{"compound": "P4_2/mnm IrO2 (110)/P4mm PbTiO3 (100)", "method": "r²SCAN+rVV10 with HSE06 band edges", "remark": "this method failed a lab check: a barrier's change between two metals on one substrate", "electron barrier [eV]": 1.57, "hole barrier [eV]": 1.28}